Simulation summary

crystal, space group, theory, ⟨q_Bader⟩(C) [e], ⟨q_Bader⟩(H) [e], ⟨q_Bader⟩(N) [e], ⟨q_Bader⟩(S) [e]
C16H12N8S2, "P-1, triclinic", r2SCAN+rVV10, 0.36, 0.16, -1.03, 0.30